Calculated properties

We ran HSE on hexagonal Sn2Se (space group P6_3/mmc) and found that its energy of formation is -0.03 eV per atom.

We ran LDA on cubic TaIrCo4 (space group F-43m) (remark: doubtful: it includes the strain energy of another functional's geometry) and found that its energy of formation is -0.19 eV per atom.

We ran r2SCAN+rVV10 on orthorhombic Nb2NiSi2 (space group Immm) and found that its energy of formation is -0.78 eV per atom.

We ran GGA-PBEsol on monoclinic ordered Sc2Te0.5Se2.5 (space group C2) and found that its energy of formation is -1.58 eV per atom.

We ran r²SCAN on cubic InNbCu4 (space group F-43m) and found that its energy of formation is 0.07 eV per atom.

We ran GGA-PBEsol on wurtzite-derived Zn3MoN4 and found that its energy of formation is -0.27 eV per atom.

When Ga3AlN2Sb2 (space group R3m) is calculated with HSE, the energy of formation is 0.15 eV per atom.

When tetradymite (Bi2Te2S) (space group R-3m) is calculated with MACE-MPA-0 (machine-learned potential) (remark: doubtful: it includes the strain energy of another functional's geometry), the energy of formation is -0.32 eV per atom.

We ran LDA on tetragonal RbKPb2Sb2 (space group P4mm) (remark: doubtful: it includes the strain energy of another functional's geometry) and found that its energy of formation is -0.24 eV per atom.

We ran MS1 on tetragonal TiNbAl2 (space group P4/mmm) and found that its energy of formation is -0.40 eV per atom.

We ran r²SCAN on Ta5VSn6 (space group C2/m) and found that its energy of formation is 0.02 eV per atom.

We ran SOGGA on orthorhombic AuGe2SiP4 (space group Fmm2) (remark: doubtful: it relaxed to a cell whose proportions differ from the given one's by over 8%) and found that its energy of formation is -0.03 eV per atom.